Compound  Space group  Functional  Shortest center-to-vertex distance in the W coordination polyhedron [Å]  d_max from W to its first coordination shell [Å]
Ta2WMoS8  Cm  r2SCAN+D3(BJ)  2.412  2.420
NbW2CN2  Cm, monoclinic  GGA-PBEsol  2.161  2.216